crystal  system  theory  remark  result
Fd-3m ZrW2(110) on Cmce BaB2Se6(001)  -  r2SCAN+rVV10  -  smallest cross-interface atomic separation 2.10 Å; interface dipole 0.34 eV
LaRh3 on AlP(001)  -  r²SCAN  -  interface energy -0.51 J m⁻²
Cmce BaB2Se6(001)/Fd-3m magnesium aluminate (110) junction  -  r2SCAN+rVV10  -  W_sep 0.67 J m⁻²; smallest cross-interface atomic separation 2.57 Å; interface dipole 0.17 eV
Cu(001) on HfSiO4(100) (zircon structure)  -  r2SCAN+rVV10 with HSE06 band edges  -  barrier height ΦBn 2.57 eV
tantalum diboride/O-terminated diamond(100)  -  r2SCAN with HSE06 band edges  this method failed its lab check  barrier height ΦBn 3.83 eV; barrier height ΦBp 1.47 eV
amorphous SiO2/largely crystalline HfO2 with an oxide layer of 75% V and 25% Zr  -  r2SCAN with HSE06's opening  a learned potential made the glass  calculated slab band gap 3.131 eV
Cc Cu2SiSe3(010)/P2_1/m zirconium triselenide (001) junction  -  r2SCAN+rVV10  -  W_sep 0.22 J m⁻²; smallest cross-interface atomic separation 2.77 Å; interface dipole -0.13 eV
R3m InSe(0001) on I4/mmm Ba2ZnN2(101)  -  r2SCAN+rVV10  -  W_sep 0.44 J m⁻²; smallest cross-interface atomic separation 3.43 Å; interface dipole 2.74 eV
P6/mmm TaB2(10-11) on F-43m InAs(110)  -  r2SCAN+rVV10  -  smallest cross-interface atomic separation 2.08 Å; interface dipole 0.26 eV
R-3c aluminum fluoride (10-14)/P4/mmm titanium aluminide (101) junction  -  r2SCAN+rVV10  an idealized interface; this method failed its lab check  high-frequency (clamped-ion) inverse interface capacitance 0.0 m²/F; interface contribution to EOT (frozen ions) 0.0 Å
tantalum trialuminide/H-terminated diamond(110)  -  r²SCAN  -  interface energy 0.93 J m⁻²
I4/mmm barium peroxide (001)/I-4 zinc thiogallate (100) junction  -  r2SCAN+rVV10  -  W_sep 0.25 J m⁻²; smallest cross-interface atomic separation 2.94 Å; interface dipole -0.31 eV
Pnnm copper diselenide (010)/Cmcm Gd3NbO7(010) junction  -  r2SCAN+rVV10  -  smallest cross-interface atomic separation 1.94 Å; interface dipole 0.47 eV
Fm-3m SrO(100) on Pnma GeSe(001)  -  r2SCAN+rVV10 with HSE06 band edges  -  VBO (SrO − GeSe) -2.44 eV; CBO (SrO − GeSe) 1.00 eV
TiAl on GaP(001)  -  r²SCAN  -  interface energy 0.37 J m⁻²
calcium molybdate (112) with a molybdenum(110) overlayer  -  r2SCAN+rVV10 with HSE06 band edges  -  barrier height ΦBn 0.61 eV
Fm-3m calcium telluride (100)/Pnma yttrium fluoride (010) heterostructure  -  r2SCAN+rVV10 with HSE06 band edges  -  VBO (CaTe − YF3) 6.06 eV; CBO (CaTe − YF3) -2.23 eV
dinickel silicide (210) with a platinum(001) overlayer  -  r2SCAN+rVV10  this method failed its lab check  W_sep 4.11 J m⁻²; W_adh (upper limit 2 × metal surface energy) 4.11 J m⁻²; Young's contact angle 50 °
Fm-3m thorium(110)/P-4m2 InGaSb2(112) [zincblende (110)] junction  -  r2SCAN+rVV10  -  smallest cross-interface atomic separation 2.90 Å; interface dipole -1.20 eV
Fd-3m LaMg2(100)/Fm-3m magnesium oxide (100) junction  -  r2SCAN+rVV10  this method failed a lab check: work of separation  W_sep 0.63 J m⁻²
Ca-terminated calcium zirconate (010) with a copper(001) overlayer  -  r2SCAN+rVV10  this method failed a lab check: a work of adhesion's change between two substrates  W_sep 1.09 J m⁻²; W_adh (upper limit 2 × metal surface energy) 1.09 J m⁻²; Young's contact angle 118 °
O_As at the As-terminated ErAs(001)/GaAs(001) interface  0.78×10¹⁴ per cm²  r²SCAN  the Fermi level reaches a band edge; an idealized interface; this method failed its lab check on Si and Ge  Schottky barrier height change for electrons relative to the clean interface -0.01 eV
amorphous Sc0.7Y0.3O1.5 on GaN  -  r2SCAN with hybrid band edges  a learned potential made the glass  VBO (GaN − Sc0.7Y0.3O1.5) 1.092 eV
P63mc CdS(10-10) on F-43m ZnTe(100)  -  r2SCAN+rVV10 with HSE06 band edges  -  VBO (CdS − ZnTe) -1.13 eV; CBO (CdS − ZnTe) -0.97 eV
P-42_1c Pd4Se(100)/F-43m zinc sulfide (110) junction  -  r2SCAN+rVV10  -  smallest cross-interface atomic separation 2.34 Å; interface dipole -0.22 eV
Pnma calcium manganite (010)/Fd-3m carbon(100) heterostructure  -  r2SCAN+rVV10 with HSE06 band edges  -  VBO (CaMnO3 − C) -0.04 eV; CBO (CaMnO3 − C) -3.43 eV
indium/InGaAs2(110)  -  r2SCAN with HSE06 band edges  this method failed a lab check: a barrier's change between two contacts on one III–V crystal; this method failed a lab check: a barrier's change between two nitrides or other such compounds on Si or Ge  barrier height ΦBn 0.10 eV; barrier height ΦBp 0.42 eV
P-3m1 CaZn2P2(10-11)/I-42d copper aluminum disulfide (101) heterostructure  -  r2SCAN+rVV10 with HSE06 band edges  -  VBO (CaZn2P2 − CuAlS2) 1.31 eV; CBO (CaZn2P2 − CuAlS2) -0.33 eV
TaPt2/gallium nitride (10-10)  -  r²SCAN  -  interface energy 1.73 J m⁻²
indium/3C-SiC(110)  -  r²SCAN  -  interface energy 1.93 J m⁻²
F-43m ZnTe(110) on P-4m2 CdZnTe2(100) [zincblende (110)], fit 4  -  HSE  this method missed its lab check  VBO (ZnTe − CdZnTe2) -0.33 eV; CBO (ZnTe − CdZnTe2) 0.18 eV
Pm-3m HoMg(111)/R-3c alumina(0001) junction  -  r2SCAN+rVV10  -  smallest cross-interface atomic separation 2.40 Å; interface dipole 0.84 eV